First-principles data

Within HSE06 + spin-orbit coupling, p-type transport in gamma-GaSe is found to have a highest power factor over relaxation time (300 K) of 5.2 ×10¹⁰ W/(m K² s), a highest power factor over relaxation time (600 K) of 13 ×10¹⁰ W/(m K² s) and a highest power factor over relaxation time (900 K) of 23 ×10¹⁰ W/(m K² s).
Within r2SCAN + spin-orbit coupling, holes in spinel ZnGa2O4 in Fd-3m is found to have a highest power factor over relaxation time (300 K) of 54 ×10¹⁰ W/(m K² s), a highest power factor over relaxation time (600 K) of 67 ×10¹⁰ W/(m K² s) and a highest power factor over relaxation time (900 K) of 74 ×10¹⁰ W/(m K² s).
P-type transport in KAuF4 in #140 was studied in r2SCAN + spin-orbit coupling (remark: The holes are so heavy that they may hop rather than move in bands, which the calculation assumes), where its highest power factor over relaxation time (300 K) equals 14 ×10¹⁰ W/(m K² s), its highest power factor over relaxation time (600 K) equals 12 ×10¹⁰ W/(m K² s) and its highest power factor over relaxation time (900 K) equals 9.1 ×10¹⁰ W/(m K² s).
Within HSE06 + spin-orbit coupling, p-type transport in KSbP2S6 in #4 is found to have a highest power factor over relaxation time (300 K) of 6.4 ×10¹⁰ W/(m K² s), a highest power factor over relaxation time (600 K) of 12 ×10¹⁰ W/(m K² s) and a highest power factor over relaxation time (900 K) of 14 ×10¹⁰ W/(m K² s).